Calculated properties

r2SCAN+rVV10 gives Bi3Eu5 in #193 a theoretical VBM–CBM gap of 0.0 eV.

hybrid DFT (HSE06) predicts that PaCl3 in #63 has a theoretical VBM–CBM gap of 1.4 eV.

hybrid DFT (HSE06) predicts that Cs3MnCl5 in I4/mcm has a theoretical VBM–CBM gap of 5.8 eV.

r2SCAN+rVV10 gives PtCs2Po2 in #71 a theoretical VBM–CBM gap of 0.8 eV.

hybrid DFT (HSE06) gives C10H4Cl5NO2S in #2 a theoretical VBM–CBM gap of 3.1 eV.

DFT (r2SCAN) predicts that Al3NiNb2 in #194 has a theoretical VBM–CBM gap of 0.0 eV.

hybrid DFT (HSE06) predicts that Ba2TiO4 in I4/mmm has a theoretical VBM–CBM gap of 3.3 eV.

r2SCAN+rVV10 predicts that ScCe2K3Se6 in #12 has a theoretical VBM–CBM gap of 0.8 eV.

r2SCAN+rVV10 gives Sn5La12S28 in #1 a theoretical VBM–CBM gap of 1.9 eV.

hybrid DFT (HSE06) predicts that VYTlCl6 in #163 has a theoretical VBM–CBM gap of 4.0 eV.

hybrid DFT (HSE06) gives SrCd3Cl8 in R-3m a theoretical VBM–CBM gap of 4.8 eV.

r2SCAN+rVV10 predicts that C12H14O4Zn in #9 has a theoretical VBM–CBM gap of 5.1 eV.

DFT (r2SCAN) gives InPd2Pr2 in #127 (remark: 4f levels left out) a theoretical VBM–CBM gap of 0.0 eV.

hybrid DFT (HSE06) gives RhAlCa2O5 in #36 a theoretical VBM–CBM gap of 3.5 eV.

r2SCAN+rVV10 predicts that PHF2 in #19 has a theoretical VBM–CBM gap of 3.4 eV.

r2SCAN+rVV10 predicts that HfFr4Se4 in #121 has a theoretical VBM–CBM gap of 2.8 eV.